First-principles data

When InSnCu2 in P-3m1, #164 (P-3m1-ordered, unlike-pair fraction 50%) is calculated with r2SCAN meta-GGA, the density of states within about 0.4 eV of the Fermi level is 0.325 states/eV per atom.
When Sc4InY2P7 in R-3m, #166 (under an applied pressure of 4.5 GPa) is calculated with DFT (PBEsol), the density of states within about 0.4 eV of the Fermi level is 0.180 states/eV per atom.
When Nb3TiSi2Sn2 in P-3m1 (P-3m1 order with 5% unlike pairs) is calculated with OFR2, the density of states within about 0.4 eV of the Fermi level is 0.510 states/eV per atom.
We ran HISS on Mn2PtAl3 in Pmmm, #47 (↑↑↓↓) (remark: doubtful: it relaxed to a cell whose proportions differ from the given one's by over 8%) and found that its density of states within about 0.4 eV of the Fermi level is 0.254 states/eV per atom, its largest spin moment on one atom is 4.093 μB and its energy relative to the parallel start is -89.27 meV per Mn atom.
When W6CoPtNi4 in Amm2 (-3% biaxial strain in the (100) plane) is calculated with OFR2, the density of states within about 0.4 eV of the Fermi level is 0.794 states/eV per atom, the energy relative to the unstrained cell is 49.98 meV/atom and the mean in-plane stress, positive in tension is -20.44 GPa.
When Mn2FeCo4Ni5 in Pmm2, #25 is calculated with DFT (PBEsol), the density of states within about 0.4 eV of the Fermi level is 1.250 states/eV per atom, the spin polarisation near the Fermi level is 5.31 % and the largest spin moment on one atom is 2.768 μB.
We ran HSE06+D3(BJ) on Hf2Zr2S5Te3 in Pm (-1.2% uniaxial strain along [001]) and found that its density of states within about 0.4 eV of the Fermi level is 0.100 states/eV per atom.
When Pt4Ni3PdAu4Ga4 in I4mm, #107 is calculated with DFT-LDA, the density of states within about 0.4 eV of the Fermi level is 0.363 states/eV per atom.
When TiMo3SSe7 in Cm (at 1 GPa) is calculated with mBEEF, the density of states within about 0.4 eV of the Fermi level is 0.320 states/eV per atom.
When Ti3GaN2 in P63/mmc, #194 is calculated with r2SCAN meta-GGA, the density of states within about 0.4 eV of the Fermi level is 0.469 states/eV per atom.
When Ti3Nb2V2N7 in R3m, #160 (under an applied pressure of 20 GPa) is calculated with DFT-LDA, the density of states within about 0.4 eV of the Fermi level is 0.539 states/eV per atom.
When Y6IrSe12 in R-3, #148 is calculated with r2SCAN meta-GGA, the density of states within about 0.4 eV of the Fermi level is 0.793 states/eV per atom.
When MnNi2In3 in P4/mmm, #123 (under an applied pressure of 1.5 GPa) is calculated with DFT (PBEsol), the density of states within about 0.4 eV of the Fermi level is 0.541 states/eV per atom and the largest spin moment on one atom is 3.148 μB.
When Pt4Co4Si3Ge in Pm is calculated with DFT (PBEsol), the density of states within about 0.4 eV of the Fermi level is 0.671 states/eV per atom, the spin polarisation near the Fermi level is -28.74 % and the largest spin moment on one atom is 0.810 μB.
We ran DFT (PBEsol) on Ca2HfBiO6 in P21/c, #14 and found that its density of states within about 0.4 eV of the Fermi level is 0.221 states/eV per atom.
We ran SG4 on ordered TiNiSi0.5Ge0.5 in P21/m, #11 (remark: doubtful: the average over energy may be far from the value at the Fermi level itself, and can even change the other way) and found that its density of states within about 0.4 eV of the Fermi level is 0.549 states/eV per atom.
When ordered Hf0.25Zr0.25Ti0.5Te2 in P2/m, #10 is calculated with rev-vdW-DF2, the density of states within about 0.4 eV of the Fermi level is 0.445 states/eV per atom.
When VW4S6Se4 in P3m1, #156 is calculated with optB88-vdW, the density of states within about 0.4 eV of the Fermi level is 0.512 states/eV per atom, the spin polarisation near the Fermi level is 2.62 % and the largest spin moment on one atom is 0.641 μB.
When Pt3Ni4Ge4 in P3m1 (+2.4% uniaxial strain along [0001]) is calculated with SOGGA, the density of states within about 0.4 eV of the Fermi level is 0.440 states/eV per atom.
We ran HSEsol on Y6Co4AgAu in I4/mmm, #139 and found that its density of states within about 0.4 eV of the Fermi level is 0.468 states/eV per atom, its spin polarisation near the Fermi level is 22.30 % and its largest spin moment on one atom is 1.653 μB.
When Hf3Zr2VN6 in P3m1, #156 (+2% (0001) biaxial strain, out-of-plane dimension fixed) is calculated with r2SCAN+D3(BJ), the density of states within about 0.4 eV of the Fermi level is 0.425 states/eV per atom, the energy relative to the unstrained cell is 18.29 meV/atom and the mean in-plane stress, positive in tension is 12.36 GPa.
We ran r2SCAN meta-GGA on CrCo12Sn3 in P4/mmm, #123 and found that its density of states within about 0.4 eV of the Fermi level is 0.905 states/eV per atom, its spin polarisation near the Fermi level is -35.41 % and its largest spin moment on one atom is 1.602 μB.
When Ti6O in P-31c, #163 ((0001) biaxial strain, ε = +2%) is calculated with HSE06 hybrid DFT, the density of states within about 0.4 eV of the Fermi level is 0.455 states/eV per atom.
When Pd10Au2SeS in I4/mmm (+2% uniaxial strain along [001], other dimensions held) is calculated with r2SCAN meta-GGA, the density of states within about 0.4 eV of the Fermi level is 0.631 states/eV per atom and the uniaxial stress, positive in tension is 3.842 GPa.